1. Nb2MoO8 (P21): r²SCAN+rVV10 bulk modulus K 96 GPa
2. In3Se (R-3m, no. 166): r²SCAN+rVV10 bulk modulus K 42 GPa